Crystal & Case & Functional & Remark & α$_{iso}$ (static, electronic) [Å³] \\
\hline
gaseous AsS & name: arsenic monosulfide & ωB97M-V without VV10//ωB97X-D3(BJ) & not checked against measurements & 7.63 \\
gaseous Ga(CF3) & name: (trifluoromethyl)gallium & ωB97M-V without VV10//ωB97X-D3(BJ) & not checked against measurements & 7.46 \\
gaseous GaH2Et & name: ethyldihydridogallium & ωB97M-V without VV10//ωB97X-D3(BJ) & not checked against measurements & 8.52 \\
gaseous IrO2H2 & name: dihydridodioxoiridium & ωB97M-V without VV10//ωB97X-D3(BJ) & not checked against measurements & 6.70 \\
gaseous GeMe2I2 & name: diiododimethylgermane & ωB97M-V without VV10//ωB97X-D3(BJ) & not checked against measurements & 19.0 \\
gaseous AlMe2I & name: iododimethylaluminium & ωB97M-V without VV10//ωB97X-D3(BJ) & not checked against measurements & 13.0 \\
gaseous InMe(SMe) & name: (methanethiolato)(methyl)indium & ωB97M-V without VV10//ωB97X-D3(BJ) & not checked against measurements & 14.7 \\
gaseous AsO & name: arsenic monoxide & ωB97M-V without VV10//ωB97X-D3(BJ) & not checked against measurements & 4.78 \\
gaseous Mo(tBu)F5 & name: (tert-butyl)pentafluoromolybdenum & ωB97M-V without VV10//ωB97X-D3(BJ) & not checked against measurements & 15.0 \\
gaseous Ti(NH2)3(NMe2) & name: triamido(dimethylamido)titanium & ωB97M-V without VV10//ωB97X-D3(BJ) & not checked against measurements & 15.7 \\
gaseous IrMeF3 & name: trifluoro(methyl)iridium & ωB97M-V without VV10//ωB97X-D3(BJ) & not checked against measurements; a ground state's spin is unsure & 8.32 \\
gaseous GaMe2(SH) & name: dimethyl(sulfanyl)gallium & ωB97M-V without VV10//ωB97X-D3(BJ) & not checked against measurements & 11.6 \\
gaseous Zr(OEt)4 & name: tetraethoxozirconium & ωB97M-V without VV10//ωB97X-D3(BJ) & not checked against measurements & 24.3 \\
gaseous Te(SiH3) & name: (silyl)tellurium & ωB97M-V without VV10//ωB97X-D3(BJ) & not checked against measurements & 10.5 \\
gaseous ReF2 & name: rhenium difluoride & ωB97M-V without VV10//ωB97X-D3(BJ) & not checked against measurements & 5.77 \\
gaseous thd & name: the neutral radical of the 2,2,6,6-tetramethyl-3,5-heptanedionato ligand & ωB97M-V without VV10//ωB97X-D3(BJ) & not checked against measurements & 20.9 \\